Compound; Space group; Method; Energy to give off F2 [eV per molecule]; Mass that the first step gives off as F2 [%]
Mn5Sb2F30; P-1; r2SCAN+U; 2.15; 8.7
SrNiF6; R-3m; r²SCAN; 2.28; 7.3
AgBaF6; C2/m; r²SCAN; 0.77; 5.3
Ag3F8; Cmce; r²SCAN; 1.16; 2.2